At the DFT (r2SCAN) level, an H atom (neighbours In at 1.79 Å (which has 4 O), In at 2.01 Å (4 O); nearest O at 2.52 and 2.67 Å) at an O vacancy holding two H (charge +2; as one H on metal and a hydroxyl; the missing O was bonded to 3 In and 1 Ga; nearest metals In at 2.0 Å, In at 2.2 Å, Ga at 2.4 Å, In at 2.8 Å and In at 3.8 Å) in amorphous indium-gallium oxide (1:1 In:Ga) (remark: such values missed their lab check, which had only other elements; a learned potential made the glass) shows a ²H quadrupolar coupling constant (C_Q) of 0.067 MHz and an asymmetry parameter of the nuclear quadrupole interaction of 0.14.
According to harmonic transition-state theory on RPBE//rev-vdW-DF2, SiH3CH3* → SiH2CH3* + H* on tetragonal MoSi2(112), Si-terminated, 4.0 N(CH3)2 nm⁻² precoverage (supercell area of 1.24 nm²) (remark: the barrier may be too high, as the path starts above the reactants' lowest state; the saddle has no imaginary mode on a rigid slab; the barrier may be too low, as DFT didn't follow the whole path; the reactant is unbound in this method, so this means little) has a log10 of the rate constant of the forward reaction in s⁻¹ at 200 °C of -8.3, a log10 of the rate constant of the forward reaction in s⁻¹ at 300 °C of -5.0 and a log10 of the rate constant of the forward reaction in s⁻¹ at 400 °C of -2.7.
According to G0W0@ωB97X-D3(BJ)//ωB97X-D3(BJ), gaseous GaH2(NiPr2) (name: (diisopropylamido)dihydridogallium) (remark: not checked against measurements) has a BE of occupied level 2 (levels counted from the highest, degeneracies grouped) of 10.6 eV, a BE of occupied level 3 (levels counted from the highest, degeneracies grouped) of 11.0 eV, a BE of occupied level 4 (levels counted from the highest, degeneracies grouped) of 11.8 eV, a BE of occupied level 5 (levels counted from the highest, degeneracies grouped) of 12.1 eV, a BE of occupied level 6 (levels counted from the highest, degeneracies grouped) of 12.6 eV and a BE of occupied level 7 (levels counted from the highest, degeneracies grouped) of 12.9 eV.
At the HSE06 on HSE06+D3(BJ) geometries level, an O atom (bonded to 4 Hf at 2.06 to 2.44 Å; 4.2 Å from the defect's centre; 4.1 Å into the amorphous HfO2 from the other interface) at an O vacancy (charge +2; 6.2 Å into the amorphous HfO2 from the interface) in a stack of single-layer WS2 with an amorphous HfO2 overlayer (remark: one small model of the interface; includes a wider rearrangement of the stack) shows a ground-state O partial charge from intrinsic atomic orbitals of -0.75 e.
According to DD-PBE0 on HSE06 geometries, a complex of aluminum-site zirconium and nitrogen-site carbon in aluminum nitride (AlN) (charge +1, spin 1/2, about C3v symmetry, nucleus: Zr with 3 N at 2.04 Å and 1 C at 2.10 Å, part of the defect, 2.1 Å from the atom with the most spin) (remark: the isotropic part lacks core polarization) has a b(⁹¹Zr) (axial hf coupling, A∥ = a + 2b) of -22.9 MHz.
According to transition-state theory with Eckart tunneling on r2SCAN-D4//ωB97X-D3(BJ), the gas-phase formation of Ta(CH3O)4I and CH3OH from Ta(CH3O)5 and HI by protonolysis (remark: the same calculation in ωB97M-V missed its lab check on rates; a lower saddle may exist; overstated, as the saddle lies below the reactants) has a log₁₀ of the second-order rate constant (cm³ molecule⁻¹ s⁻¹) in the infinite-pressure limit at 100 °C of -11.0, a log₁₀ of the second-order rate constant (cm³ molecule⁻¹ s⁻¹) in the infinite-pressure limit at 200 °C of -11.6, a log₁₀ of the second-order rate constant (cm³ molecule⁻¹ s⁻¹) in the infinite-pressure limit at 300 °C of -12.0 and a log₁₀ of the second-order rate constant (cm³ molecule⁻¹ s⁻¹) in the infinite-pressure limit at 400 °C of -12.3.
At the binary-encounter-Bethe (BEB) theory on G0W0 levels//ωB97X-D3(BJ) level, gaseous CoCl(CO) (name: carbonylchlorocobalt) (remark: not checked against measurements) shows a total electron impact ionisation cross-section at 70 eV of 9.75 Å², a total electron impact ionisation cross-section at 100 eV of 9.97 Å², a total electron impact ionisation cross-section at 200 eV of 8.72 Å², a total electron impact ionisation cross-section at 500 eV of 5.64 Å² and a total electron impact ionisation cross-section at 1000 eV of 3.58 Å².
According to DLPNO-CCSD(T)/CBS//B3LYP-D4 plus ωB97M-V/SMD solvation, the aqueous reaction Br2 + Al(OH)2(NH2)(H2O) → NH2Br + AlBr(OH)2(H2O) (undissociated molecules at 1 mol/L in pure water, no explicit solvent) (remark: checked against only a few measurements) has a ΔG at 25 °C of 38.4 kJ/mol.
At the HSE06 on r2SCAN geometries level, O on As's site at the As core of the perfect 60° dislocation in GaAs (space group F-43m) (Burgers vector 1/2⟨110⟩, line along ⟨110⟩, glide plane (111), core structure: glide set, with a 5/7 ring and a single period, one defect per 16.0 Å of line) (remark: not checked against measurements) shows an equilibrium charge state q at the dislocation core for E_F = E_VBM + E_g/2 of 1 e, a lowest-formation-energy charge state in the bulk crystal, E_F at midgap of 1 e and a +1/-1 charge-state transition energy in the bulk crystal, away from the dislocation, referenced to the bulk valence band edge of 0.97 eV.
At the rev-vdW-DF2 level, the sublimation 1/2 Mg2(C8H11N2)2(tBu)2(s) → MgC12H20N2(g) (C8H11N2 has SMILES CC(C)N=Cc1ccc[n-]1) (1 formula unit per primitive cell of the P-1 molecular crystal) (remark: this method missed its lab check on differences between like compounds; probably too high, as the crystal has no thermal expansion or disorder) shows an entropy of sublimation at 298 K and 1 bar of 251 J/(mol K).
According to rev-vdW-DF2, a 4-atom Bi cluster on hydroxylated α-Al2O3(0001), with 15.3 bridging OH per nm² (no chemical reaction with the support) (remark: the same calculation in r2SCAN+rVV10 missed its lab check; the flat form isn't level) has a ΔE(upright or heaped − flat-lying) of -1.62 eV.
At the hybrid DFT (HSE06) level, HfAu3 (space group Pmmn) (with the a axis shorter than b) (remark: not checked against measurements) shows a spin-summed Fermi surface area of 20.9 Å⁻², a ⟨v_F⟩ of 7.55 ×10⁵ m/s and a density of states at the Fermi level of 0.325 states/(eV atom).
At the TASK level, extra O atom at an interstitial site near the amorphous Al2O3/amorphous InGaZn4O7 interface (host a-Al2O3, depth from interface 1: 0.1 Å, bonded neighbors: 2 O at q = +2, 2 Al and 3 Zn at q = -2) (remark: one site in one model; one charge is only metastable; the glass itself may hold the carrier; not converged with the cell's size; the same calculation in HSE06 missed its lab check) shows a thermodynamic transition level ε(+2/0) relative to the valence band maximum of amorphous InGaZn4O7 of -0.32 eV.
At the optB88-vdW//rev-vdW-DF2 level, the reaction Al(N(CH3)2)(CH3)* → Al(N(CH3)2)* + CH3* on Al-terminated D023-ZrAl3(110) (remark: the same calculation in rev-vdW-DF2 missed its lab check) shows a transition-state energy relative to the adsorbed reactant of 0.81 eV.
At the DFT (r2SCAN) level, an In atom (bonded to 5 O; 2.97 Å from the defect) at an O vacancy (charge +2; the missing O was bonded to 4 In; nearest metals In at 2.2 Å, In at 2.2 Å, In at 2.4 Å, In at 2.4 Å and In at 3.0 Å) in amorphous indium-zinc oxide (5:1 In:Zn) (remark: not checked against measurements; a learned potential made the glass; without the cell's charged background, about 0.2 eV higher per unit of positive charge; with the core hole its sign may differ) shows an initial-state chemical shift of the In 1s binding energy from its mean in the defect-free film of 0.14 eV and an In 1s BE shift (initial state only, same atom, defective minus pristine) of 0.08 eV.
At the r2SCAN with semicore states level, an O atom (bonded to 3 Ga at 1.81 to 1.95 Å) in a-In–Ga–Zn–O with cation ratio In:Ga:Zn = 1:4:1 (quenched sample no. 7, free of defects) (remark: such values missed their lab check; a learned potential made the glass) shows a ¹⁷O quadrupolar coupling constant C_Q of 6.05 MHz.